First-principles data

a-HfO2 slab with 6.7 surface OH per nm², bis(ethylcyclopentadienyl)ruthenium adsorbed on a full inhibitor layer of butanethiol (bound by BuSH + OH* → C4H9S* + H2O; 3.3 per nm²), supercell area 1.19 nm², p_gas = 10 Pa
functional: transition-state theory on optB88-vdW//r²SCAN+rVV10
remark: not checked against measurements; one patch of a glass that a learned potential made; with estimated vibrations
log10 of the equilibrium fractional coverage by the intact molecule, ignoring reactions (250 °C): -5.3

the aqueous cleavage of the Si-O bond of Si(OSiH3)F2-OSiH3 (a cluster model of SiO2) by H3PO4, 3 further explicit waters, etchant at 1 mol/L, associative path
functional: DLPNO-CCSD(T)/CBS//B3LYP-D4 plus ωB97M-V/SMD solvation
remark: this method missed its lab check; the change with temperature is unreliable
log10 of the Eyring rate per bond in s⁻¹ (80 °C, 1 mol/L of etchant): 0.4
log10 of the Eyring rate per bond in s⁻¹ (160 °C, 1 mol/L of etchant): 0.7

a-SiO2 slab with 4.1 surface OH per nm², reaction [C2H3O2]* + Ru(dmbd)(CO)3 → [C2H3O2]Ru(dmbd)(CO)2* + CO (Ru(dmbd)(CO)3 = tricarbonyl(2,3-dimethylbutadiene)ruthenium) at a full inhibitor layer of acetic acid (bound by AcOH + OH* → C2H3O2* + H2O; 3.4 per nm²), supercell area 1.45 nm², p_gas = 10 Pa
functional: transition-state theory on rev-vdW-DF2//r²SCAN+rVV10
remark: not checked against measurements; an unconfirmed saddle; one patch of a glass that a learned potential made; the slab has a lower form; with estimated vibrations
log10 of the net rate per site in s⁻¹, ignoring competing reactions (150 °C): -13.3
log10 of the net rate per site in s⁻¹, ignoring competing reactions (250 °C): -10.8
log10 of the net rate per site in s⁻¹, ignoring competing reactions (350 °C): -9.2

low-density a-InGaZnO4 model with ρ = 5.24 g·cm⁻³, O atom (bonded to 1 In, 1 Ga and 2 Zn; 2.80 Å from the defect) at an O vacancy (charge 0; the missing O was bonded to 1 In, 2 Ga and 1 Zn; nearest metals Zn at 1.7 Å, Ga at 1.8 Å, Ga at 1.9 Å, In at 2.5 Å and Zn at 3.7 Å)
functional: r2SCAN meta-GGA
remark: not checked against measurements; a learned potential made the glass; with the core hole its sign may differ
initial-state O 1s binding-energy shift (relative to its element's mean in the defect-free film): 0.20 eV
initial-state O 1s binding-energy shift (relative to the same atom without the defect): -0.11 eV

DMAC (AlMe2Cl) on bare Cu(111), 1.14 intact molecules per nm²
functional: r²SCAN+rVV10
remark: this method missed its lab check; counts from the monomer, though the vapour can be largely dimers
adsorption energy (negative if bound): -1.32 eV

SiMe3(NMe2) adsorbed on bare MgO(100), coverage 0.71 per nm², intact
functional: HSE06-D3//r²SCAN+rVV10
remark: not checked against measurements
adsorption energy (negative if bound): -1.14 eV

180° domain boundary on (31-40) in wurtzite ZnO, IDB* model, kink interval 3½ cells, step mechanism: kink motion, biaxial strain (in the plane perpendicular to the polarization axis): +2%
functional: r²SCAN+rVV10
remark: not checked against measurements
wall energy: 174.3 mJ/m²
barrier for the whole wall to move one step: 47.1 mJ/m²
field that removes the barrier for the whole wall to move at 0 K: 13 MV/cm
change in polarization across the wall: 152.5 μC/cm²

nickel [Fm-3m, No. 225], interstitial He, ferromagnetic, most stable site, He next to 4 Ni, He taken from He gas
functional: RPBE
remark: not checked against measurements
solution energy (without zero-point energy): 4.65 eV
solution energy (with zero-point energy): 4.73 eV

gas-phase dissociative ionization e⁻ + HfCpH3 → HfH3⁺ + Cp + 2 e⁻
functional: PBE0-D3(BJ)//ωB97X-D3(BJ)
remark: not checked against measurements
thermochemical threshold energy at 0 K: 12.22 eV

bare Mo(110), reaction Hf(NMe2)4 → Hf(NMe2)3* + NMe2* (Hf(NMe2)4 = tetrakis(dimethylamido)hafnium) at a full inhibitor layer of aniline (bound by aniline → C6H6N* + ½ H2; 2.6 per nm²), 1.54 nm² cell
functional: rev-vdW-DF2//r²SCAN+rVV10
remark: not checked against measurements; from a constrained structure, not a true saddle
transition-state energy (relative to the separated reactants): 2.55 eV
activation barrier (from the adsorbed state): 3.31 eV
shift of the transition-state energy by the inhibitor (inhibited less uninhibited surface, each at its best site): 5.30 eV

β-silicon nitride [P6_3/m, No. 176], vacancy-Mg pair (V_{N}–Mg_{Si}), charge 0, spin 1/2, on the N site with 3 Si at a mean 1.73 Å, about Cs symmetry, nucleus: Si with 4 N at 1.72 to 1.76 Å, 4.75 Å from the atom with the most spin, mean of 2 alike
functional: r²SCAN on HSE06 geometries
remark: this charge is never the stable one
net spin on the atom (in its Voronoi cell): 0.003 electrons

H-terminated Si(001)-(2×1), loss peak (mostly the Si-H stretch of SiH bonded to three Si) in the infrared difference spectrum (after less before, reacting groups only, field normal to the surface, 20 cm-1 line width) of the step BH3(g) + H* → BH2* + H2(g) (at a surface Si atom), supercell cross-section 2.4 nm²
functional: r²SCAN+rVV10
remark: the product may have lower forms
harmonic wavenumber: 2157 cm-1

gaseous Bi(OH), name: hydroxobismuth
functional: ωB97M-V//ωB97X-D3(BJ)
Bi 6p share of the orbital emptied by vertical ionization: 87 %
O 2p share of the orbital emptied by vertical ionization: 11 %
root-mean-square radius of the orbital emptied by vertical ionization: 1.8 Å

ordered Hf0.5Zr0.5O2 [Pc, No. 7], vacancy-F pair (V_{O}–F_{O}), polar orthorhombic structure, (001) planes alternately occupied by hafnium and zirconium, +1 charge state, first oxygen site having 2 Hf neighbors at 2.12–2.24 Å and 2 Zr at 2.15–2.26 Å, the second having 2 Hf at 2.04–2.13 Å and 1 Zr at 2.17 Å
functional: r2SCAN meta-GGA
remark: such values missed their lab check, which had only other elements
initial-state Zr 3d binding-energy shift from the perfect crystal (one atom 2.9 Å from the defect's centre): -0.14 eV
initial-state Zr 3d binding-energy shift from the perfect crystal (one atom 3.6 Å from the defect's centre): -0.42 eV
initial-state Zr 3d binding-energy shift from the perfect crystal (one atom 3.9 Å from the defect's centre): 0.23 eV

monoclinic zirconia [P2_1/c, No. 14], interstitial Zn
functional: r²SCAN with HSE06 band edges
remark: a lower state may be missing
zero phonon line (hole capture at charge 0): 3.79 eV
relaxation energy (hole capture at charge 0): 0.96 eV
mean phonon energy (hole capture at charge 0): 63 meV
lower bound on the Huang Rhys factor (hole capture at charge 0): 15.3
classical barrier to nonradiative capture (hole capture at charge 0): 2.08 eV
emission width at 300 K (hole capture at charge 0): 0.63 eV

TiI4 → TiI3 + I (gas phase)
functional: PBE0-D3(BJ)//ωB97X-D3(BJ)
remark: not checked against measurements
bond dissociation energy at 0 K: 2.43 eV

gas-phase reaction PtCl2(cod) → PtCl2 + cod, cod: 1,5-cyclooctadiene
functional: a collision-limit estimate on CCSD(T)//PBE0-D3(BJ)
remark: not checked against measurements; spin-orbit coupling is treated only roughly; the program warned about an electronic state
log10 of an upper bound on the high-pressure rate constant in s⁻¹ (200 °C): -16.4
log10 of an upper bound on the high-pressure rate constant in s⁻¹ (300 °C): -10.2
log10 of an upper bound on the high-pressure rate constant in s⁻¹ (400 °C): -5.8

CdI2-type hafnium disulfide, P atom occupying a S lattice site
functional: HSE06 hybrid DFT
remark: unreliable, as a larger cell changes the relaxation energy greatly; not checked against measurements
relaxation energy (electron capture at charge 0): 0.50 eV
mean phonon energy (electron capture at charge 0): 27 meV

bare W(110), reaction [C4H12NSi]* + Mo(NtBu)2(NMe2)2 → NMe2* + [C4H12NSi]Mo(NtBu)2(NMe2)* (Mo(NtBu)2(NMe2)2 = bis(tert-butylimido)bis(dimethylamido)molybdenum) at a full inhibitor layer of bis(dimethylamino)dimethylsilane (bound by SiMe2(NMe2)2 → SiC4H12N* + C2H6N*; 1.3 per nm²), 1.48 nm² cell
functional: optB88-vdW//r²SCAN+rVV10
remark: not checked against measurements; a higher saddle may lie on the way
transition-state energy (relative to the separated reactants): 2.55 eV
activation barrier (from the adsorbed state): 3.53 eV

initially bare AlN(10-10), after adsorbing 9.7 HCl per nm², removal of one surface atom as AlCl3(g), 0.93 nm² cell
functional: r²SCAN+rVV10
remark: not checked against measurements; a rebuilt layer, which a real surface needn't reach; an upper bound
removal energy (at the easiest site found, with any ligands taken from the surface): 1.17 eV

pristine NiAl(110), N atom (bonded to H and 2 C, and to Al of the surface) of intact adsorbed HNMe2, at a coverage of 1.08/nm²
functional: PBEsol ΔSCF on r²SCAN+rVV10 geometries
remark: its lab check passed, but had no case like this
core-level N 1s binding energy (from the Fermi level, calibrated to one measured line): 400.37 eV

scission by HF(aq) with HCl(aq) of the Si–N bond in the Si(NH2)2F-NHSiH3 cluster model of SiN_x, associative route in 1 M pre-associated etchant with 3 extra explicit solvent waters
functional: ωB97M-V/SMD//B3LYP-D4
remark: this method missed its lab check
Gibbs energy of the third intermediate relative to the separated reactants (adduct, 25 °C): -77.3 kJ/mol
Gibbs energy of the fourth transition state relative to the separated reactants (2 H transfers, 25 °C): -59.2 kJ/mol
Gibbs energy of the fourth intermediate relative to the separated reactants (adduct, 25 °C): -149.5 kJ/mol
Gibbs energy of the fifth transition state relative to the separated reactants (Si-N breaks, 25 °C): -117.7 kJ/mol
Gibbs energy of the product complex relative to the separated reactants (25 °C): -130.4 kJ/mol

an O vacancy near the interface of amorphous Al2O3 on amorphous InGaZnO4, 1.4 Å into the amorphous Al2O3 from interface 2, at a site bonded to 3 Al
functional: HISS
remark: one site in one model; a metastable level in HSE06; the same calculation in HSE06 missed its lab check
transition level above valence band of amorphous InGaZnO4 (+1/0): 3.30 eV

non-crystalline Hf2Si2O5N2, reaction Si-O + HF → Si-F + H-O of one molecule with one Si-O bond, averaged over 3 representative bonds
functional: PBE0-D3(BJ) on r²SCAN+rVV10 geometries
remark: the same calculation in r2SCAN+rVV10 missed its lab check on reaction energies; a learned potential made the glass; the search is unsure in glasses with a metal; many such bonds gave no path; at some sites the attacked bond doesn't fully break
reaction energy (from the free gas and the empty glass, negative if favourable): -0.06 eV